Computed values

## Al$_{2}$SiO$_{5}$ on (0001) GaN, Al atom (bonded to 5 O at 1.75 to 2.06 Å; 4.5 Å into the amorphous Al2SiO5 from the interface at the Ga face (0001) of GaN) in a stack
HSE06 ΔSCF results
remark: atoms' shifts narrowly missed their lab check; one small model of the interface; the frozen core made Al's shifts 12% off in test molecules
Al 2p CLS vs. mean BE inside a-Al$_{2}$SiO$_{5}$: 0.34 eV

## Al$_{2}$O$_{3}$ on (0001) GaN, Al atom (bonded to 5 O at 1.78 to 2.00 Å; 3.6 Å into the amorphous Al2O3 from the interface at the N face (000-1) of GaN) in a stack
r²SCAN ΔSCF on HSE06 geometries results
remark: atoms' shifts narrowly missed their lab check; one small model of the interface; the glass has partly ordered; the frozen core made Al's shifts 12% off in test molecules
Al 2p CLS vs. mean BE inside a-Al$_{2}$O$_{3}$: -0.22 eV

## Al$_{2}$O$_{3}$ on (0001) Al$_{0.25}$Ga$_{0.75}$N, Al atom (bonded to 3 O at 1.71 to 2.20 Å and 1 N at 1.90 Å; 2.5 Å from the defect's centre; 1.0 Å into the amorphous Al2O3 from the interface at the N face (000-1) of Al0.25Ga0.75N) at an O vacancy (charge +2; 1.1 Å into the amorphous Al2O3 from the interface at the N face (000-1) of Al0.25Ga0.75N) in a stack
HSE06 ΔSCF results
remark: atoms' shifts narrowly missed their lab check; one small model of the interface; the glass has partly ordered; includes a wider rearrangement of the stack; the frozen core made Al's shifts 12% off in test molecules; includes this model's interface dipole; not converged with the cell's size
Al 2p core-level shift relative to the mean binding energy inside defect-free Al$_{0.25}$Ga$_{0.75}$N: 2.66 eV

## 2H-AlN, Y$_\text{Al}$ defect, charge 0, atom: Al with 4 N at 1.89 to 1.95 Å, 4.9 Å from the defect
PBEsol ΔSCF on r²SCAN geometries results
remark: such values missed their lab check, which had only other elements
Al 2p core-level shift (CLS) referenced to the ideal bulk crystal: 0.23 eV

## a-HfO$_{2}$-coated a-Al$_{2}$O$_{3}$, Al atom (bonded to 3 O at 1.81 to 1.84 Å and 1 Hf at 2.90 Å; 1.6 Å from the defect's centre; 1.2 Å into the amorphous Al2O3 from the interface) at an O vacancy (charge 0; 0.5 Å into the amorphous Al2O3 from the interface) in a stack
HSE06 ΔSCF results
remark: atoms' shifts narrowly missed their lab check; one small model of the interface; the frozen core made Al's shifts 12% off in test molecules
Al 2p XPS peak shift toward higher binding energy from the average position inside the amorphous Al$_{2}$O$_{3}$ before the defect is introduced: -1.40 eV

## Al$_{2}$O$_{3}$/SiO$_{2}$ on a (001)-oriented silicon substrate, Al atom (bonded to 5 O at 1.73 to 2.13 Å; 0.2 Å into the amorphous SiO2 from the SiO2/Al2O3 interface nearest the channel's lower face) in a stack
HSE06 ΔSCF results
remark: atoms' shifts narrowly missed their lab check; one small model of the interface; the frozen core made Al's shifts 12% off in test molecules; includes this model's interface dipole
Al 2p CLS vs. mean BE inside a-Al$_{2}$O$_{3}$: 0.12 eV

## TiN(001)–amorphous Al$_{2}$O$_{3}$–TiN(001) junction with O added at an areal density of 5.2 nm⁻², Al atom (bonded to 4 O at 1.75 to 1.92 Å; 2.8 Å from the defect's centre; 3.3 Å into the amorphous Al2O3 from the electrode's outer plane) at an O vacancy (1.9 Å into the amorphous Al2O3 from the electrode's outer plane) in a stack
r²SCAN ΔSCF results
remark: atoms' shifts narrowly missed their lab check; one small model of the interface; the stack has a lower, rebuilt form; the shift's zero is unsure by a few tenths of an eV; the frozen core made Al's shifts 12% off in test molecules
E$_{B}$(Al 2p) − ⟨E$_{B}$⟩(Al 2p in defect-free amorphous Al$_{2}$O$_{3}$, 3–5.5 Å from the metal): 0.46 eV

## alpha-Al2O3 (R-3c), F on O's site next to Zn on Al's site, charge 0, atom: Al with 5 O at 1.84 to 1.95 Å and 1 F at 1.89 Å, 1.9 Å from the defect
HSE06 ΔSCF on r²SCAN geometries results
remark: such values missed their lab check, which had only other elements
Al 2p core-level shift (CLS) referenced to the ideal bulk crystal: 0.43 eV

## Si3N4 on the polar faces of Al0.25Ga0.75N, Al atom (bonded to 1 H at 1.60 Å and 3 N at 1.91 to 1.92 Å; 0.7 Å into the Al0.25Ga0.75N from the interface at the metal face (0001) of Al0.25Ga0.75N) in a stack
PBEsol ΔSCF on HSE06 geometries results
remark: atoms' shifts narrowly missed their lab check; one small model of the interface; the frozen core made Al's shifts 12% off in test molecules
Al 2p CLS vs. mean BE inside Al$_{0.25}$Ga$_{0.75}$N: -0.26 eV
initial-state Al 2p binding-energy shift with respect to the average line position in the Al$_{0.25}$Ga$_{0.75}$N interior: -0.23 eV
final-state (relaxation) component of the Al 2p chemical shift referenced to the mean peak position inside the Al$_{0.25}$Ga$_{0.75}$N: -0.03 eV

## a-Al$_{2}$O$_{3}$-coated a-SiO$_{2}$, Al atom (bonded to 4 O at 1.71 to 1.86 Å; 2.3 Å from the defect's centre; 2.8 Å into the amorphous Al2O3 from the interface) at interstitial H (charge +1; 4.0 Å into the amorphous Al2O3 from the interface) in a stack
PBEsol ΔSCF on HSE06 geometries results
remark: atoms' shifts narrowly missed their lab check; one small model of the interface; the frozen core made Al's shifts 12% off in test molecules
Al 2p XPS peak shift toward higher binding energy from the average position inside the amorphous Al$_{2}$O$_{3}$ before the defect is introduced: 1.36 eV
ΔE$_{init}$(Al 2p) relative to the mean binding energy inside defect-free a-Al$_{2}$O$_{3}$: 1.20 eV
final-state term in ΔE$_{B}$(Al 2p), taking the interior mean of the defect-free amorphous Al$_{2}$O$_{3}$ as zero: 0.16 eV

## a-Al$_{2}$O$_{3}$-coated a-InGaZnO$_{4}$, Al atom (bonded to 3 O at 1.75 to 1.79 Å and 1 N at 1.85 Å; bonded to the added N; 3.7 Å into the amorphous Al2O3 from the interface) at an O vacancy with added N (charge -1; 2.6 Å into the amorphous Al2O3 from the interface) in a stack
HSE06 ΔSCF results
remark: atoms' shifts narrowly missed their lab check; one small model of the interface; includes a wider rearrangement of the stack; the frozen core made Al's shifts 12% off in test molecules
Al 2p CLS vs. the same atom with the defect absent: -0.32 eV

## amorphous Al2O3 on amorphous InGaZn4O7, Al atom (bonded to 4 O at 1.75 to 1.83 Å; 1.5 Å into the amorphous Al2O3 from the interface) in a stack
PBEsol ΔSCF on HSE06 geometries results
remark: atoms' shifts narrowly missed their lab check; one small model of the interface; the frozen core made Al's shifts 12% off in test molecules
Al 2p CLS vs. mean BE inside a-Al$_{2}$O$_{3}$: 0.15 eV
initial-state Al 2p core-level shift with respect to the average line position inside the a-Al$_{2}$O$_{3}$: 0.30 eV
final-state term of ΔE$_{B}$(Al 2p) relative to the mean line inside the a-Al$_{2}$O$_{3}$: -0.15 eV